DFT results

[Boltzmann equation in PET-MAD, on a structure that the potential relaxed and DFT didn't] KBaMg2GeBi (space group Pmma), temperature: 300: share of the lattice thermal conductivity that is tunnelling between modes at 300 K by the Boltzmann equation in a learned potential = 3.68 %, share of the heat-carrying phonons' scattering that is by four-phonon collisions at 300 K by the Boltzmann equation in a learned potential = 7.0 %, free path beyond which half of the heat is carried at 300 K by the Boltzmann equation in a learned potential = 32.2 nm, lattice thermal conductivity along a at 300 K by the Boltzmann equation in a learned potential = 2.34 W/(m K), lattice thermal conductivity along b at 300 K by the Boltzmann equation in a learned potential = 2.10 W/(m K), lattice thermal conductivity along c at 300 K by the Boltzmann equation in a learned potential = 1.15 W/(m K)
[Boltzmann equation in PET-MAD, on a structure that the potential relaxed and DFT didn't] AgCdRbSeTe (space group No. 62), temperature: 300: share of the lattice thermal conductivity that is tunnelling between modes at 300 K by the Boltzmann equation in a learned potential = 27.06 %, share of the heat-carrying phonons' scattering that is by four-phonon collisions at 300 K by the Boltzmann equation in a learned potential = 17.2 %, free path beyond which half of the heat is carried at 300 K by the Boltzmann equation in a learned potential = 9.6 nm, lattice thermal conductivity along a at 300 K by the Boltzmann equation in a learned potential = 0.40 W/(m K), lattice thermal conductivity along b at 300 K by the Boltzmann equation in a learned potential = 0.56 W/(m K), lattice thermal conductivity along c at 300 K by the Boltzmann equation in a learned potential = 0.42 W/(m K)